First-principles data

When Fe5Co6Ge (space group Immm) is calculated with DFT (PBEsol), the mean atomic volume is 11.1 Å^3/atom. When scandium on the lanthanum site (ScLa) in T′-La2CuO4 (space group I4/mmm, no. 139) (substitution level 1/10) is calculated with r2SCAN meta-GGA, the unit-cell edge length a is 3.967 Å, the cell length c is 12.52 Å, the mean distance between the dopant and its 4 nearest neighbours is 2.066 Å and the per-atom volume change ΔV/V_0 is -2.071 %.